Computed values

MgLaCuP2 (P3m1, no. 156), -1.6% biaxial strain in the (11-20) plane
functional: PBEsol
remark: without LO-TO splitting
highest zone-center phonon: 390 cm⁻¹